rev-vdW-DF2 run on pristine Cu(111), ordered monolayer of the sulfonic acid C18H38O3S (R-SO3H → RSO3* + ½ H2, R = octadecyl), 5.21 molecules per nm², 2 per cell (remark: not checked against measurements) finished: reaction energy per molecule (from the uncoated surface and the gas, negative if favourable) = -2.36 eV, reaction energy per area (from the uncoated surface and the gas, negative if favourable) = -12.3 eV/nm², work function of the uncoated surface = 5.08 eV
r2SCAN+rVV10 on rev-vdW-DF2 geometries run on clean alpha-Al2O3 (0001), ordered monolayer of the alcohol C12H26O (R-OH → RO* + H*, R = dodecyl, H* on a surface anion), 2.56 molecules per nm², 1 per cell (remark: not checked against measurements) finished: reaction energy per molecule (from the uncoated surface and the gas, negative if favourable) = -2.66 eV
rev-vdW-DF2 run on clean monoclinic HfO2(-111), ordered monolayer of the thiol C11H24OS (R-SH → RS* + H*, R = 11-hydroxyundecyl, H* on a surface anion), 2.29 molecules per nm², 1 per cell (remark: not checked against measurements) finished: reaction energy per molecule (from the uncoated surface and the gas, negative if favourable) = -2.45 eV, reaction energy per area (from the uncoated surface and the gas, negative if favourable) = -5.6 eV/nm²